Simulation summary

CaTe2 (space group Pa-3); r2SCAN+rVV10; V/N: 35 Å3/atom